{"compound": "the aqueous cleavage of the Si-N bond of Si(NH2)3-NHSiH3 (a cluster model of silicon nitride) by HF with acetic acid", "system": "3 further explicit waters, etchant at 1 mol/L, its parts already together, an alternative to the lowest path found, associative path", "method": "ωB97M-V/C-PCM//B3LYP-D4", "remark": "this method missed its lab check; ωB97M-V's Si-N barriers are far below those from measured etch rates", "free energy of activation ΔG_act (25 °C, max. rise from reactants or any prior minimum) [kJ mol⁻¹]": 56.1}
{"compound": "the aqueous cleavage of the Si-N bond of Si(NHSiH3)3-NH2 (a cluster model of silicon nitride) by water (helped by acetic acid)", "system": "3 further explicit waters, etchant at 1 mol/L, associative path", "method": "r2SCAN-D4/SMD//B3LYP-D4", "remark": "this method missed its lab check; ωB97M-V's Si-N barriers are far below those from measured etch rates", "free energy of activation ΔG_act (25 °C, max. rise from reactants or any prior minimum) [kJ mol⁻¹]": 44.2, "log10 of the reaction rate per bond in 1/s from the Eyring equation at 25 °C with 1 M etchant": 5.1}
{"compound": "the aqueous cleavage of the Mo-O bond of MoO2(OH)-OMoO2OH (a cluster model of MoO3) by HBr", "system": "3 further explicit waters, etchant at 1 mol/L, its parts already together, a path on which the metal first binds the new group", "method": "LC-ωPBE-D3(BJ)/SMD//B3LYP-D4", "remark": "this method missed its lab check; the vibrations don't confirm a saddle; the metal has fewer neighbors than in many solids, so may react far more easily than its film; the metal may hold too few waters; ωB97M-V's barriers on metals are below measured ones; forms with a further bridge, which can be much lower, were left out", "free energy of activation ΔG_act (25 °C, max. rise from reactants or any prior minimum) [kJ mol⁻¹]": 50.1, "log10 of the pseudo-first-order Eyring rate constant per bond in s⁻¹ at 25 °C and 1 mol/L preassociated etchant": 4.0}
{"compound": "wet-etch step in which aqueous F⁻ breaks the Si-Ge bond of the SiGe cluster model SiF3-GeH3", "system": "plus 3 explicit H2O, etchant conc. 1 M, proceeding associatively on a path other than the lowest found", "method": "r2SCAN-D4/SMD//B3LYP-D4", "remark": "this method missed its lab check; rough, as a constrained structure stands in for a saddle; ωB97M-V's barriers for Ge and SiGe are far above those from measured etch rates", "free energy of activation ΔG_act (25 °C, max. rise from reactants or any prior minimum) [kJ mol⁻¹]": 45.3}
{"compound": "the aqueous oxidation of the Si-Si bond of Si(SiH3)(PH2)(OH)-SiH3 (a cluster model of silicon with phosphorus) by H2O2", "system": "3 further explicit waters, etchant at 1 mol/L, multistep oxidation", "method": "LC-ωPBE-D3(BJ)/SMD//B3LYP-D4", "remark": "this method missed its lab check", "free energy of activation ΔG_act (25 °C, max. rise from reactants or any prior minimum) [kJ mol⁻¹]": 114.0, "log10 of the reaction rate per bond in 1/s from the Eyring equation at 25 °C with 1 M etchant": -7.2}
{"compound": "aqueous oxidation of the Si-H bond of Si-H on the dimer of a nine-atom cage cut from Si(100) and capped with H (a cluster model of silicon) by HO2⁻", "system": "3 additional explicit water molecules, 1 M etchant, stepwise oxidation", "method": "LC-ωPBE-D3(BJ)/SMD//B3LYP-D4", "remark": "this method missed its lab check", "free energy of activation ΔG_act (25 °C, max. rise from reactants or any prior minimum) [kJ mol⁻¹]": 114.4, "log10 of the reaction rate per bond in 1/s from the Eyring equation at 25 °C with 1 M etchant": -7.3}
{"compound": "the aqueous cleavage of the Si-C bond of Si(OSiH3)2(OH)-CH3 (a cluster model of a low-k organosilicate) by HF2⁻", "system": "3 further explicit waters, etchant at 1 mol/L, associative path", "method": "ωB97M-V/C-PCM//B3LYP-D4", "remark": "this method missed its lab check", "free energy of activation ΔG_act (25 °C, max. rise from reactants or any prior minimum) [kJ mol⁻¹]": 167.8, "log10 of the reaction rate per bond in 1/s from the Eyring equation at 25 °C with 1 M etchant": -16.6}
{"compound": "Si-Si cleavage reaction between F⁻(aq) and the Si(OH)3-SiH3 cluster model of silicon", "system": "2 added explicit waters, c(etchant) = 1 mol/L, along the associative path", "method": "PBE0-D3(BJ)/SMD//B3LYP-D4", "remark": "this method missed its lab check; B3LYP-D4 and ωB97M-V disagree, so the saddle may be misplaced", "free energy of activation ΔG_act (25 °C, max. rise from reactants or any prior minimum) [kJ mol⁻¹]": 43.7, "log10 of the reaction rate per bond in 1/s from the Eyring equation at 25 °C with 1 M etchant": 5.1}
{"compound": "aqueous-phase HCl attack cleaving the B–O linkage of a B(OH)2-OSi(OH)3 cluster representing borosilicate glass", "system": "microsolvated by 3 additional H2O, c(preassociated etchant) = 1 mol/L, associative path", "method": "ωB97M-V/C-PCM//B3LYP-D4", "remark": "this method missed its lab check", "free energy of activation ΔG_act (25 °C, max. rise from reactants or any prior minimum) [kJ mol⁻¹]": 88.1, "log10 of the pseudo-first-order Eyring rate constant per bond in s⁻¹ at 25 °C and 1 mol/L preassociated etchant": -2.6}
{"compound": "the aqueous cleavage of the Si-O bond of Si(OSiH3)(OH)2-OSiH3 (a cluster model of SiO2) by H2SO4", "system": "3 further explicit waters, etchant at 1 mol/L, its parts already together, associative path", "method": "ωB97M-V/C-PCM//B3LYP-D4", "remark": "this method missed its lab check", "free energy of activation ΔG_act (25 °C, max. rise from reactants or any prior minimum) [kJ mol⁻¹]": 73.9, "log10 of the pseudo-first-order Eyring rate constant per bond in s⁻¹ at 25 °C and 1 mol/L preassociated etchant": -0.2}
{"compound": "aqueous cleavage of the Hf-O bond of Hf(OH)3-OAl(OH)2(H2O) (a cluster model of doped or mixed HfO2) by HCl", "system": "with 3 extra waters treated explicitly, 1 mol L⁻¹ preassembled etchant, metal first coordinates the incoming group", "method": "PBE0-D3(BJ)/SMD//B3LYP-D4", "remark": "this method missed its lab check; the metal has fewer neighbors than in many solids, so may react far more easily than its film; the metal may hold too few waters; ωB97M-V's barriers on metals are below measured ones; forms with a further bridge, which can be much lower, were left out", "free energy of activation ΔG_act (25 °C, max. rise from reactants or any prior minimum) [kJ mol⁻¹]": 58.1, "log10 of the pseudo-first-order Eyring rate constant per bond in s⁻¹ at 25 °C and 1 mol/L preassociated etchant": 2.6}
{"compound": "the aqueous cleavage of the Ti-O bond of Ti(OH)3-OTi(OH)3 (a cluster model of TiO2) by H3PO4", "system": "3 further explicit waters, etchant at 1 mol/L, an alternative to the lowest path found, a path on which the metal first binds the new group", "method": "LC-ωPBE-D3(BJ)/SMD//B3LYP-D4", "remark": "this method missed its lab check; the metal has fewer neighbors than in many solids, so may react far more easily than its film; the metal may hold too few waters; ωB97M-V's barriers on metals are below measured ones; forms with a further bridge, which can be much lower, were left out", "free energy of activation ΔG_act (25 °C, max. rise from reactants or any prior minimum) [kJ mol⁻¹]": 44.7}
{"compound": "aqueous Si–N hydrolysis of the Si(NH2)(OH)2-NH2 cluster model of SiN_x with water as the attacking species", "system": "in pure water, 3 extra waters treated explicitly, associative pathway other than the most favorable one found", "method": "PBE0-D3(BJ)/SMD//B3LYP-D4", "remark": "this method missed its lab check; ωB97M-V's Si-N barriers are far below those from measured etch rates", "free energy of activation ΔG_act (25 °C, max. rise from reactants or any prior minimum) [kJ mol⁻¹]": 51.6}
{"compound": "aqueous cleavage of the Si-N bond of Si(NH2)3-NHSiH3 (a cluster model of silicon nitride) by water (helped by NH4⁺)", "system": "3 added explicit waters, c(etchant) = 1 mol/L, along the associative path", "method": "LC-ωPBE-D3(BJ)/SMD//B3LYP-D4", "remark": "this method missed its lab check; probably overstates the barrier, as another protonated group would leave first; ωB97M-V's Si-N barriers are far below those from measured etch rates", "free energy of activation ΔG_act (25 °C, max. rise from reactants or any prior minimum) [kJ mol⁻¹]": 43.1, "log10 of the reaction rate per bond in 1/s from the Eyring equation at 25 °C with 1 M etchant": 5.2}
{"compound": "the aqueous cleavage of the Si-C bond of SiF3-CH(SiH3)2 (a cluster model of SiC or SiCO) by acid hydrolysis with H3O⁺", "system": "3 further explicit waters, etchant at 1 mol/L, associative path", "method": "r2SCAN-D4/SMD//B3LYP-D4", "remark": "this method missed its lab check; probably too high, as the hydronium must stay beside the bond", "free energy of activation ΔG_act (25 °C, max. rise from reactants or any prior minimum) [kJ mol⁻¹]": 173.7, "log10 of the reaction rate per bond in 1/s from the Eyring equation at 25 °C with 1 M etchant": -17.6}
{"compound": "the aqueous cleavage of the Si-O bond of Si(OSiH3)3-OSiH3 (a cluster model of SiO2) by OH⁻", "system": "3 further explicit waters, etchant at 1 mol/L, associative path", "method": "LC-ωPBE-D3(BJ)/SMD//B3LYP-D4", "remark": "this method missed its lab check", "free energy of activation ΔG_act (25 °C, max. rise from reactants or any prior minimum) [kJ mol⁻¹]": 62.9, "log10 of the reaction rate per bond in 1/s from the Eyring equation at 25 °C with 1 M etchant": 1.8}
{"compound": "breaking of the Al-O bond in a cluster model of Al2O3, Al(OH)F(H2O)-OAl(OH)2(H2O), on reaction with HF in the aqueous phase", "system": "with 3 extra explicit water molecules and 1 M etchant, route where the new group first attaches to the metal", "method": "r2SCAN-D4/SMD//B3LYP-D4", "remark": "this method missed its lab check; the metal has fewer neighbors than in many solids, so may react far more easily than its film; the metal may hold too few waters; ωB97M-V's barriers on metals are below measured ones; forms with a further bridge, which can be much lower, were left out", "free energy of activation ΔG_act (25 °C, max. rise from reactants or any prior minimum) [kJ mol⁻¹]": 60.1, "log10 of the reaction rate per bond in 1/s from the Eyring equation at 25 °C with 1 M etchant": 2.3}
{"compound": "aqueous cleavage of the Si-C bond of SiF-CH2 at a corner of the cage Si4(CH2)6, whose other corners bear H (a cluster model of SiC) by OH⁻", "system": "3 added explicit waters, c(etchant) = 1 mol/L, along the associative path", "method": "ωB97M-V/C-PCM//B3LYP-D4", "remark": "this method missed its lab check", "free energy of activation ΔG_act (25 °C, max. rise from reactants or any prior minimum) [kJ mol⁻¹]": 110.3, "log10 of the reaction rate per bond in 1/s from the Eyring equation at 25 °C with 1 M etchant": -6.5}
{"compound": "breaking of the Zr-O bond in a cluster model of ZrO2, ZrF3-OZr(OH)3, on reaction with HCl in the aqueous phase", "system": "with 3 extra waters treated explicitly, 1 mol L⁻¹ preassembled etchant, metal first coordinates the incoming group", "method": "PBE0-D3(BJ)/SMD//B3LYP-D4", "remark": "this method missed its lab check; the metal has fewer neighbors than in many solids, so may react far more easily than its film; the metal may hold too few waters; ωB97M-V's barriers on metals are below measured ones; forms with a further bridge, which can be much lower, were left out", "activation free energy at 25 °C (largest rise from the reactants or any earlier minimum, on or off the pathway) [kJ mol⁻¹]": 54.4, "log10 of the pseudo-first-order Eyring rate constant per bond in s⁻¹ at 25 °C and 1 mol/L preassociated etchant": 3.3}
{"compound": "aqueous cleavage of the Sn-O bond of Sn(OH)3-OIn(OH)2(H2O) (a cluster model of an oxide of In, Ga, Zn or Sn, such as IGZO or ITO) by HF with H3O⁺", "system": "with 3 extra waters treated explicitly, 1 mol L⁻¹ preassembled etchant, metal first coordinates the incoming group", "method": "ωB97M-V/SMD//B3LYP-D4", "remark": "this method missed its lab check; the metal has fewer neighbors than in many solids, so may react far more easily than its film; the metal may hold too few waters; ωB97M-V's barriers on metals are below measured ones; forms with a further bridge, which can be much lower, were left out", "free energy of activation ΔG_act (25 °C, max. rise from reactants or any prior minimum) [kJ mol⁻¹]": 54.2, "log10 of the pseudo-first-order Eyring rate constant per bond in s⁻¹ at 25 °C and 1 mol/L preassociated etchant": 3.3}
{"compound": "the aqueous cleavage of the Ge-H bond of GeH(GeH3)2-H (a cluster model of germanium) by NH2O⁻", "system": "3 further explicit waters, etchant at 1 mol/L, direct path with no adduct", "method": "r2SCAN-D4/SMD//B3LYP-D4", "remark": "this method missed its lab check; ωB97M-V's barriers for Ge and SiGe are far above those from measured etch rates", "free energy of activation ΔG_act (25 °C, max. rise from reactants or any prior minimum) [kJ mol⁻¹]": 115.1, "log10 of the reaction rate per bond in 1/s from the Eyring equation at 25 °C with 1 M etchant": -7.4}
{"compound": "oxidation of the Ge–Si bond in the SiGe cluster model Ge(SiH3)(OH)2-SiH3 by HO2⁻ in water", "system": "3 further explicit waters, etchant at 1 mol/L, a second alternative to the lowest path found, multistep oxidation", "method": "ωB97M-V/C-PCM//B3LYP-D4", "remark": "this method missed its lab check; rough, as a constrained structure stands in for a saddle; ωB97M-V's barriers for Ge and SiGe are far above those from measured etch rates", "free energy of activation ΔG_act (25 °C, max. rise from reactants or any prior minimum) [kJ mol⁻¹]": 19.9}
{"compound": "attack of OH⁻, accompanied by N(CH3)4⁺, that cleaves the Si–O bond of Si(OSiH3)F2-OSiH3 (a molecular model of SiO2) in water", "system": "microsolvated by 3 additional H2O, c(preassociated etchant) = 1 mol/L, associative path", "method": "LC-ωPBE-D3(BJ)/SMD//B3LYP-D4", "remark": "this method missed its lab check", "free energy of activation ΔG_act (25 °C, max. rise from reactants or any prior minimum) [kJ mol⁻¹]": 67.4, "log10 of the pseudo-first-order Eyring rate constant per bond in s⁻¹ at 25 °C and 1 mol/L preassociated etchant": 1.0}
{"compound": "aqueous wet-etch step in which water breaks the Si-Cl bond of the post-halogen-etch silicon model cluster SiH(SiH3)2-Cl", "system": "direct mechanism in pure water, no adduct, 3 extra explicit H2O, alternative to the lowest-energy path found", "method": "r2SCAN-D4/SMD//B3LYP-D4", "remark": "this method missed its lab check", "free energy of activation ΔG_act (25 °C, max. rise from reactants or any prior minimum) [kJ mol⁻¹]": 32.7}
{"compound": "Si–C bond cleavage in Si(OH)3-CH2SiH3 (SiC or SiCO cluster model) via acid hydrolysis with H3O⁺ in water", "system": "1 M etchant, +4 explicit H2O, direct reaction, no adduct formed", "method": "ωB97M-V/C-PCM//B3LYP-D4", "remark": "this method missed its lab check; probably too high, as the hydronium must stay beside the bond", "free energy of activation ΔG_act (25 °C, max. rise from reactants or any prior minimum) [kJ mol⁻¹]": 156.8, "log10 of the reaction rate per bond in 1/s from the Eyring equation at 25 °C with 1 M etchant": -14.7}
{"compound": "reaction in which H2O2 in water oxidizes the germanium–silicon bond of the SiGe model cluster GeH(GeH3)2-SiH3", "system": "3 extra explicit H2O, [etchant] = 1 M, one-step oxidation, not the lowest path found", "method": "ωB97M-V/SMD//B3LYP-D4", "remark": "this method missed its lab check; ωB97M-V's barriers for Ge and SiGe are far above those from measured etch rates", "free energy of activation ΔG_act (25 °C, max. rise from reactants or any prior minimum) [kJ mol⁻¹]": 132.8}
{"compound": "Si-Cl bond breaking in SiCl3-Cl (etch species: OH⁻, solvent: water)", "system": "3 added explicit waters, c(etchant) = 1 mol/L, along the associative path", "method": "r2SCAN-D4/SMD//B3LYP-D4", "remark": "this method missed its lab check", "free energy of activation ΔG_act (25 °C, max. rise from reactants or any prior minimum) [kJ mol⁻¹]": 51.9, "log10 of the reaction rate per bond in 1/s from the Eyring equation at 25 °C with 1 M etchant": 3.7}
{"compound": "the aqueous cleavage of the Si-C bond of Si(OH)F2-CH2SiH3 (a cluster model of SiC or SiCO) by OH⁻", "system": "3 further explicit waters, etchant at 1 mol/L, associative path", "method": "LC-ωPBE-D3(BJ)/SMD//B3LYP-D4", "remark": "this method missed its lab check", "free energy of activation ΔG_act (25 °C, max. rise from reactants or any prior minimum) [kJ mol⁻¹]": 137.0, "log10 of the reaction rate per bond in 1/s from the Eyring equation at 25 °C with 1 M etchant": -11.2}
{"compound": "reaction in which H2O2 in water oxidizes the germanium–silicon bond of the SiGe model cluster Ge(SiH3)(OH)2-SiH3", "system": "2 additional explicit water molecules, 1 M etchant, stepwise oxidation", "method": "r2SCAN-D4/SMD//B3LYP-D4", "remark": "this method missed its lab check; ωB97M-V's barriers for Ge and SiGe are far above those from measured etch rates", "free energy of activation ΔG_act (25 °C, max. rise from reactants or any prior minimum) [kJ mol⁻¹]": 67.4, "log10 of the reaction rate per bond in 1/s from the Eyring equation at 25 °C with 1 M etchant": 1.0}
{"compound": "Si–O bond cleavage in Si(OH)3-OH by H3PO4 with H3O⁺ in aqueous solution", "system": "microsolvated by 3 additional H2O, c(preassociated etchant) = 1 mol/L, associative path", "method": "r2SCAN-D4/SMD//B3LYP-D4", "remark": "this method missed its lab check", "free energy of activation ΔG_act (25 °C, max. rise from reactants or any prior minimum) [kJ mol⁻¹]": 44.2, "log10 of the pseudo-first-order Eyring rate constant per bond in s⁻¹ at 25 °C and 1 mol/L preassociated etchant": 5.0}
{"compound": "aqueous-phase reaction of HF2⁻ with Si(OH)3-SiH3 (Si cluster model) that breaks the Si-Si bond", "system": "plus 3 explicit H2O, etchant conc. 1 M, proceeding associatively on a path other than the lowest found", "method": "LC-ωPBE-D3(BJ)/SMD//B3LYP-D4", "remark": "this method missed its lab check", "free energy of activation ΔG_act (25 °C, max. rise from reactants or any prior minimum) [kJ mol⁻¹]": 80.1}
{"compound": "bond-cleaving attack of HF, accompanied by HCl, on the Si–N bond of the Si3N4 cluster model SiF3-NHSiH3 in water", "system": "microsolvated by 3 additional H2O, c(preassociated etchant) = 1 mol/L, associative path", "method": "LC-ωPBE-D3(BJ)/SMD//B3LYP-D4", "remark": "this method missed its lab check; ωB97M-V's Si-N barriers are far below those from measured etch rates", "free energy of activation ΔG_act (25 °C, max. rise from reactants or any prior minimum) [kJ mol⁻¹]": 65.8, "log10 of the pseudo-first-order Eyring rate constant per bond in s⁻¹ at 25 °C and 1 mol/L preassociated etchant": 1.3}